an isolated pair of neutral Zn and Hf atoms, lowest electronic state found, spin-unrestricted
functional: scalar-relativistic r2SCAN
number of excess majority-spin electrons at a distance of 0.4 Å: 2
number of excess majority-spin electrons at a distance of 0.45 Å: 2
number of excess majority-spin electrons at a distance of 0.5 Å: 2
number of excess majority-spin electrons at a distance of 0.6 Å: 4
number of excess majority-spin electrons at a distance of 0.7 Å: 4
number of excess majority-spin electrons at a distance of 0.8 Å: 4

two-atom system of uncharged Co and Kr in free space, lowest electronic state found, spin-unrestricted
functional: scalar-relativistic r2SCAN
number of excess majority-spin electrons at a distance of 0.6 Å: 1
number of excess majority-spin electrons at a distance of 0.7 Å: 1
number of excess majority-spin electrons at a distance of 0.8 Å: 1
number of excess majority-spin electrons at a distance of 0.9 Å: 1
number of excess majority-spin electrons at a distance of 1 Å: 1
number of excess majority-spin electrons at a distance of 1.1 Å: 1

two-atom system of uncharged Ga and Kr in free space, lowest electronic state found, spin-unrestricted
functional: scalar-relativistic r2SCAN
number of excess majority-spin electrons at a distance of 0.25 Å: 1
number of excess majority-spin electrons at a distance of 0.3 Å: 1
number of excess majority-spin electrons at a distance of 0.35 Å: 1
number of excess majority-spin electrons at a distance of 0.4 Å: 1
number of excess majority-spin electrons at a distance of 0.45 Å: 1
number of excess majority-spin electrons at a distance of 0.5 Å: 1

an isolated pair of neutral Mg and Ge atoms, lowest electronic state found, spin-unrestricted
functional: scalar-relativistic r2SCAN
number of excess majority-spin electrons at a distance of 1.1 Å: 2
number of excess majority-spin electrons at a distance of 1.2 Å: 2
number of excess majority-spin electrons at a distance of 1.3 Å: 2
number of excess majority-spin electrons at a distance of 1.4 Å: 2
number of excess majority-spin electrons at a distance of 1.5 Å: 2
number of excess majority-spin electrons at a distance of 1.6 Å: 2

two-atom system of uncharged Y and Tl in free space, lowest electronic state found, spin-unrestricted
functional: scalar-relativistic r2SCAN
number of excess majority-spin electrons at a distance of 0.35 Å: 0.00
number of excess majority-spin electrons at a distance of 0.4 Å: 4
number of excess majority-spin electrons at a distance of 0.45 Å: 6
number of excess majority-spin electrons at a distance of 0.5 Å: 4
number of excess majority-spin electrons at a distance of 0.6 Å: 4
number of excess majority-spin electrons at a distance of 0.7 Å: 2

two-atom system of uncharged Li and Br in free space, lowest electronic state found, spin-unrestricted
functional: scalar-relativistic r2SCAN
remark: spin-contaminated, so the true ground state's may differ
number of excess majority-spin electrons at a distance of 0.125 Å: 0.00
number of excess majority-spin electrons at a distance of 0.15 Å: 0.00

two-atom system of uncharged B and Ga in free space, lowest electronic state found, spin-unrestricted
functional: scalar-relativistic r2SCAN
number of excess majority-spin electrons at a distance of 0.35 Å: 0.00
number of excess majority-spin electrons at a distance of 0.4 Å: 0.00
number of excess majority-spin electrons at a distance of 0.45 Å: 0.00
number of excess majority-spin electrons at a distance of 0.5 Å: 0.00
number of excess majority-spin electrons at a distance of 0.6 Å: 2
number of excess majority-spin electrons at a distance of 0.7 Å: 2

two-atom system of uncharged Be and Sc in free space, lowest electronic state found, spin-unrestricted
functional: scalar-relativistic LDA
remark: unlike r2SCAN's
number of excess majority-spin electrons at a distance of 0.1 Å: 1
number of excess majority-spin electrons at a distance of 1.6 Å: 1

an isolated pair of neutral Mn and Sb atoms, lowest electronic state found, spin-unrestricted
functional: scalar-relativistic r2SCAN
remark: spin-contaminated, so the true ground state's may differ
number of excess majority-spin electrons at a distance of 0.3 Å: 0.00
number of excess majority-spin electrons at a distance of 0.35 Å: 0.00
number of excess majority-spin electrons at a distance of 0.4 Å: 2
number of excess majority-spin electrons at a distance of 1.8 Å: 4
number of excess majority-spin electrons at a distance of 2 Å: 4
number of excess majority-spin electrons at a distance of 2.2 Å: 4

two-atom system of uncharged Si and Ru in free space, lowest electronic state found, spin-unrestricted
functional: scalar-relativistic LDA
remark: unlike r2SCAN's
number of excess majority-spin electrons at a distance of 0.5 Å: 0.00
number of excess majority-spin electrons at a distance of 1.5 Å: 0.00
number of excess majority-spin electrons at a distance of 1.6 Å: 0.00

two-atom system of uncharged Co and Pb in free space, lowest electronic state found, spin-unrestricted
functional: scalar-relativistic ωB97M-V
remark: unlike r2SCAN's
number of excess majority-spin electrons at a distance of 0.4 Å: 1
number of excess majority-spin electrons at a distance of 1.6 Å: 3

two-atom system of uncharged P and Ti in free space, lowest electronic state found, spin-unrestricted
functional: scalar-relativistic Hartree-Fock
remark: unlike r2SCAN's
number of excess majority-spin electrons at a distance of 1.2 Å: 3
number of excess majority-spin electrons at a distance of 1.6 Å: 3
number of excess majority-spin electrons at a distance of 1.8 Å: 3